How well do first-principles methods describe cubic perovskite AgMgF3 (Pm-3m)?

Lattice constant a: calculated: DFT-r2SCAN 3.902 Å; DFT-PBEsol 3.917 Å; DFT-PBE 3.978 Å | lab: 3.918 Å (cubic perovskite)